First-principles data

The intrinsic stacking fault on (111) in BeTe (space group F-43m) was studied in HSE06 on r2SCAN geometries, where its fault energy per unit area equals 27.4 mJ/m². Within LDA on r2SCAN geometries, the anti-phase boundary on the (112) plane in zinc sulfide (space group F-43m) (translation state displaced in-plane from the ideal structure, arithmetic mean of two crystallographically distinct boundaries) (remark: not checked against measurements; the two boundaries charge each other, so it depends on their spacing) is found to have a fault energy per unit area of 2498 mJ/m².